Computed values

With DFT-r2SCAN, we obtain for AlBiHf3N2 [#10] a formation energy per atom of -1.08 eV atom⁻¹.
With DFT-r2SCAN, we obtain for Ge2Os [#12] a formation energy per atom of -0.06 eV atom⁻¹.
With DFT-r2SCAN, we obtain for Au2I4Mg [#10] a formation energy per atom of -0.51 eV atom⁻¹.
Calculations on Cd2Ti [#12] with r2SCAN+rVV10 yield a formation energy per atom of 0.06 eV atom⁻¹.
With r2SCAN+rVV10, we obtain for AgBiS2 [P3121] a formation energy per atom of -0.33 eV atom⁻¹. When AgBiS2 (phase not stated) is measured, the formation enthalpy is -118.6 kJ/mol, or -0.3073 eV/atom (298 K, EMF).
With r2SCAN+rVV10, we obtain for Cu2MgGeTe4 [I-42m] a formation energy per atom of -0.31 eV atom⁻¹.
With DFT-r2SCAN, we obtain for AsMn2 [#6] a formation energy per atom of -0.33 eV atom⁻¹.
Calculations on CuSe [#186] with r2SCAN+rVV10 yield a formation energy per atom of -0.16 eV atom⁻¹. As measured, CuSe (P63/mmc) has a formation enthalpy of -39.5 kJ/mol, or -0.205 eV/atom (298 K).
With DFT-r2SCAN, we obtain for CsPt8Si8 [P-1] a formation energy per atom of -0.64 eV atom⁻¹.
Calculations on S4SiTh [#142] with DFT-r2SCAN yield a formation energy per atom of -1.53 eV atom⁻¹.
With PBE0, we obtain for AlCsLiNaO3 [#12] a formation energy per atom of -2.10 eV atom⁻¹.
With DFT-HSE06, we obtain for GaHfN5O4TiZn6 [#9] a formation energy per atom of -1.15 eV atom⁻¹.
With DFT-r2SCAN, we obtain for CN2Re5Tc2 [#187] a formation energy per atom of -0.14 eV atom⁻¹.
Calculations on MgS [#75] with DFT-r2SCAN yield a formation energy per atom of -1.65 eV atom⁻¹. Experimentally, MgS (rock salt, Fm-3m) has a formation enthalpy of -346 kJ/mol.
With DFT-HSE06, we obtain for Li2NaSb [#225] a formation energy per atom of -0.67 eV atom⁻¹.
With r2SCAN+rVV10, we obtain for rock-salt AsLa [#225] a formation energy per atom of -1.83 eV atom⁻¹. Experimentally, it has a formation enthalpy of -73 kcal/mol (NaCl structure).